Simulation summary

## CdAl4As4S (R3m)
HSE06 hybrid DFT results
calculated energy gap: 2.3 eV

## Ca3 Cd1 O4 (Cmmm)
DFT-LDA results
calculated energy gap: 2.6 eV

## Cu1 Ga1 Mg2 Te4 (I-42m)
WC results
calculated energy gap: 0.8 eV

## bixbyite In2O3, -1.2% equibiaxial strain in (001)
HSE06 hybrid DFT results
calculated energy gap: 2.7 eV
lab value: unstrained In2O3 (Ia-3): band gap 2.7 eV (300 K, indirect)

## Ag2 Pt1 Y3 (P4/mmm)
BEEF-vdW results
calculated energy gap: 0.0 eV

## Ag1 Al1 Cd1 S3 (Cm)
DD-r2SCANH results
calculated energy gap: 2.6 eV

## Nb3N5 (Cmcm)
r2SCAN+SOC results
calculated energy gap: 1.1 eV

## As1 Mn1 Ru2 (Fm-3m)
OFR2 results
calculated energy gap: 0.0 eV